{"formula": "Cs3RbBr4", "sg": "I4/mmm", "case": "K substituting for Rb, 1 in 5", "xc": "r²SCAN+D3(BJ)+SOC", "substitution energy [eV]": 0.11}
{"formula": "Hf3Zr3FeSe2", "sg": "P31m", "xc": "DFT (PBEsol)", "enthalpy of formation [eV/atom]": -0.70}
{"formula": "cubic caesium potassium antimonide (110) surface", "case": "12.1 Å film", "xc": "DFT (PBEsol)", "surface energy [J/m²]": 0.27}
{"formula": "Ti3FeAl3Si2", "sg": "P31m", "case": "neutral Fe-on-Ti antisite, 27-atom cell", "xc": "BEEF-vdW", "density of electronic states g(E) within roughly 0.4 eV on either side of the Fermi level [states/eV per atom]": 0.689, "degree of spin polarisation around EF [%]": -13.51, "maximum atom-resolved spin moment [μ_B]": 2.178}
{"formula": "BiSbOS₂", "sg": "P4/nmm", "xc": "DFT-LDA", "enthalpy of formation [eV/atom]": -0.80}
{"formula": "Rb₂CuCl₂Br₂ (110) surface", "sg": "Cmce", "case": "9.8 Å film", "xc": "hybrid DFT (HSE06)", "remark": "doubtful", "magnetic moment [Bohr magnetons per atom]": 0.14}
{"formula": "Mg₆ZnIn₂", "sg": "P6̄2m", "case": "neutral In on the Mg site (InMg) (13-fold site), 27-atom cell, from the pure elements", "xc": "DFT (r2SCAN)", "defect formation enthalpy ΔHf [eV]": 0.30}
{"formula": "plutonium(III) bromide (PuBr₃)", "sg": "Cmcm", "xc": "rMS-RPBEl", "magnetic moment [Bohr magnetons per atom]": 1.25}